BaCu3Sn4O12 (Im-3), temperature: 300
functional: Boltzmann equation in the hybrid HSE06
mean width of the phonons, as a share of their frequency, at 300 K by the Boltzmann equation in HSE06: 0.92 %

monoclinic BiSbS3 (C2/m, #12)
functional: r²SCAN+D4
density: 5.40 g/cm³

monoclinic Sr2HfNbO6 (P2_1/c, #14)
functional: r²SCAN+rVV10
largest atomic moment: 0.31 μB
magnetisation: 0.00 T
size of the spin polarisation at Fermi level: 0.00 %
lead of parallel spins over the best other order: -9 meV per magnetic atom

hexagonal ZnV4N3 (P-6m2, #187)
functional: r2SCAN
bulk modulus: 236 GPa

cubic LiLuSi (F-43m, #216)
functional: r2SCAN
magnetic moment: 0.00 μB per atom

Ti5O9 (C2/m)
functional: PBEsol
formation energy: -3.07 eV per atom
observed: Ti5O9 (P-1): formation enthalpy = -4319.5 kJ/mol (298 K)

Ca3HgTi4O12 (P21/m)
functional: r²SCANh
electronic permittivity: 5.53
lowest optical vibration at Γ: 56 cm⁻¹
highest vibration at Γ, with the longitudinal shift: 821 cm⁻¹

NiRu(BO3)2 (R-3), temperature: 300
functional: Boltzmann equation in r²SCAN+U
remark: without scattering by spins
mean lattice thermal conductivity in r2SCAN+U at 300 K: 17.7 W/(m K)
lattice thermal conductivity in its worst direction at 300 K by the Boltzmann equation in r2SCAN+U: 14.53 W/(m K)
ratio of the best direction's lattice thermal conductivity to the worst's at 300 K by the Boltzmann equation in r2SCAN+U: 1.33

trigonal Cs2Rb6Pd (P-3m1, #164)
functional: r²SCAN+rVV10
remark: the magnetic order is undecided
largest atomic moment: 0.03 μB
magnetisation: 0.01 T
size of the spin polarisation at Fermi level: 4 %

trigonal Hf4O (P-3m1, #164)
functional: PBEsol
shear modulus: 62 GPa
Young's modulus: 162 GPa

LiBiSiS4 (P4/nbm), wavelength: 355, thickness: 2000, diameter: 80, bias: 5, gap: HSE06, bands: semilocal
functional: a photodiode's simulation (drift-diffusion, with HSE06's gap and AMSET on r²SCAN's bands)
photodiode bandwidth: 0.87 GHz
quantum efficiency at 355 nm: 100 %
bandwidth-efficiency product: 0.87 GHz
saturation current density: 288.8 A/cm²

trigonal LiGaGe2Si5As2 (P3m1, #156)
functional: r²SCAN+rVV10
formation energy: -0.09 eV per atom

tetragonal beryllium tungstate (BeWO4) (I4_1/amd, #141)
functional: r2SCAN
shear modulus: 154 GPa
Young's modulus: 392 GPa

orthorhombic Ba2CuTeO6 (Cmc2_1, #36)
functional: r²SCAN+U
largest atomic moment: 0.67 μB
magnetisation: 0.00 T
lead of parallel spins over the best other order: -4.5 meV per magnetic atom

monoclinic MgSb4O11 (C2, #5)
functional: r2SCAN
calculated band gap: 1.16 eV

tetragonal Li2EuHfF8 (I-4, #82)
functional: harmonic phonons (r²SCAN, with PBEsol+U's Born charges)
mean force constant of Li by r2SCAN: 65 N/m
root-mean-square displacement of Li along one axis at 298 K by r2SCAN: 0.119 Å